Simulation summary

At the HSEsol+SOC level, cubic potassium lutetium ruthenium hydride KLuRuH6 in F-43m shows a calculated smallest direct gap of 3.666 eV.